## Rb2RhF6 in P-3m1, K substituting for Rb, 1 in 6
vdW-DF-C09 results
total magnetization of the cell: 3 Bohr magnetons
highest spin moment of any atom: 0.639 Bohr magnetons

## Ba3In2O5Cl2 in I4/mmm
hybrid DFT (HSE06) results
calculated maximum bandgap in the neighbourhood of the Fermi energy: 2.941 eV
calculated energy gap between occupied and unoccupied states: 2.941 eV